Al2O3 [R-3c], corundum lattice, stretched along [0001] with full lateral and shear relaxation; r2SCAN (remark: past the first instability in r2SCAN); true stress at 15% tensile strain: 60.3 GPa; true stress at 17.5% tensile strain: 66.0 GPa; true stress at 20% tensile strain: 67.3 GPa; true stress at 21.2% tensile strain: 66.7 GPa; true stress at 22.5% tensile strain: 62.9 GPa
GaN [P63mc], wurtzite-type, stretched along [10-11] with transverse and shear stresses relaxed to zero; RPBE; true stress at 15% tensile strain: 28.5 GPa; true stress at 16.4% tensile strain: 29.2 GPa; true stress at 17.5% tensile strain: 29.0 GPa; true stress at 18.1% tensile strain: 27.9 GPa
GaAs [F-43m], [100] tensile deformation with full transverse and shear relaxation; PBEsol; true stress at 1% tensile strain: 0.79 GPa; true stress at 2.5% tensile strain: 2.04 GPa; true stress at 5% tensile strain: 4.18 GPa; true stress at 7.5% tensile strain: 6.37 GPa; true stress at 10% tensile strain: 8.56 GPa; true stress at 12.5% tensile strain: 10.6 GPa
SiO2 [P3121], trigonal α-quartz lattice, stretched along [2-1-10], other strains unconstrained; PBEsol; true stress at 15% tensile strain: 17.0 GPa; true stress at 17.5% tensile strain: 20.7 GPa; true stress at 20% tensile strain: 24.4 GPa; true stress at 22.5% tensile strain: 28.0 GPa; true stress at 25% tensile strain: 31.8 GPa; true stress at 27.5% tensile strain: 35.3 GPa
Si [Fd-3m], ordered alloy with Pb on 1 of 16 Si sites, neutral Si15Pb supercell, space group F-43m, uniaxial tension along [111], all other stress components relaxed; r2SCAN; true stress at 1% tensile strain: 1.73 GPa; true stress at 2.5% tensile strain: 4.23 GPa; true stress at 5% tensile strain: 8.12 GPa; true stress at 7.5% tensile strain: 11.6 GPa; true stress at 10% tensile strain: 14.5 GPa; true stress at 12.5% tensile strain: 16.7 GPa
WSi2 [I4/mmm], C11b-type, [101] tensile loading, transverse and shear stresses relaxed; r2SCAN (remark: past the first instability in r2SCAN); true stress at 12.5% tensile strain: 38.6 GPa; true stress at 15% tensile strain: 39.1 GPa; true stress at 17.5% tensile strain: 37.8 GPa
CoSi2 [Fm-3m], CaF2 prototype, tensile axis ∥ [111], constant hydrostatic P = 8 GPa, other σ_ij relaxed, σ = ε = 0 under pressure alone; PBEsol; true stress at 1% tensile strain: 2.57 GPa; true stress at 2.5% tensile strain: 6.19 GPa; true stress at 5% tensile strain: 11.1 GPa; true stress at 7.5% tensile strain: 14.3 GPa; true stress at 8.8% tensile strain: 14.8 GPa; true stress at 9.4% tensile strain: 15.0 GPa
C [Fd-3m], strained along the (110) plane normal, no lateral cell relaxation; RPBE; true stress at 1.2% tensile strain: 12.9 GPa; true stress at 3% tensile strain: 30.3 GPa; true stress at 6% tensile strain: 54.6 GPa; true stress at 9% tensile strain: 73.6 GPa; true stress at 12% tensile strain: 87.9 GPa; true stress at 15% tensile strain: 98.0 GPa
MoSi2 [I4/mmm], C11b phase, tensile loading in the [100] direction with the other stresses relaxed, hydrostatic pressure fixed at 4 GPa, stress and strain measured from the hydrostatically loaded state; r2SCAN; true stress at 1% tensile strain: 3.95 GPa; true stress at 2.5% tensile strain: 9.51 GPa; true stress at 5% tensile strain: 18.0 GPa; true stress at 7.5% tensile strain: 25.4 GPa; true stress at 10% tensile strain: 31.8 GPa; true stress at 12.5% tensile strain: 37.2 GPa
Ge [Fd-3m], constant hydrostatic P = 8 GPa, tension ∥ [111], other σ_ij relaxed, σ and ε referenced to the state under P alone; PBEsol; true stress at 1% tensile strain: 1.68 GPa; true stress at 2.5% tensile strain: 4.19 GPa; true stress at 5% tensile strain: 8.06 GPa; true stress at 7.5% tensile strain: 11.6 GPa; true stress at 10% tensile strain: 14.6 GPa; true stress at 12.5% tensile strain: 16.9 GPa
Al [Fm-3m], constant hydrostatic P = 4 GPa, tension ∥ [100], other σ_ij relaxed, σ and ε referenced to the state under P alone; r2SCAN (remark: past the first instability in r2SCAN); true stress at 20% tensile strain: 16.1 GPa; true stress at 22.5% tensile strain: 17.3 GPa; true stress at 25% tensile strain: 18.2 GPa; true stress at 27.5% tensile strain: 18.8 GPa; true stress at 30% tensile strain: 19.2 GPa; true stress at 32.5% tensile strain: 19.3 GPa
Mo [Im-3m], strained along the (110) plane normal, no lateral cell relaxation; RPBE; true stress at 18% tensile strain: 37.5 GPa
TiN [Fm-3m], constant hydrostatic P = 4 GPa, tension ∥ [111], other σ_ij relaxed, σ and ε referenced to the state under P alone; r2SCAN (remark: past the first instability in r2SCAN); true stress at 17.5% tensile strain: 71.4 GPa; true stress at 20% tensile strain: 79.5 GPa; true stress at 22.5% tensile strain: 86.8 GPa; true stress at 25% tensile strain: 93.3 GPa; true stress at 27.5% tensile strain: 99.2 GPa; true stress at 30% tensile strain: 104.5 GPa
InP [F-43m], in tension along [210], other stresses relaxed; RPBE; true stress at 30% tensile strain: 10.7 GPa
LiTaO3 [R3c], LiNbO3-type phase, stretched in the [2-1-10] direction under uniaxial stress conditions; r2SCAN; true stress at 10% tensile strain: 13.1 GPa; true stress at 12.5% tensile strain: 12.9 GPa; true stress at 15% tensile strain: 12.5 GPa
Ir [Fm-3m], constant hydrostatic P = 8 GPa, tension ∥ [100], other σ_ij relaxed, σ and ε referenced to the state under P alone; r2SCAN (remark: past the first instability in r2SCAN); true stress at 27.5% tensile strain: 57.2 GPa; true stress at 30% tensile strain: 56.5 GPa; true stress at 32.5% tensile strain: 55.2 GPa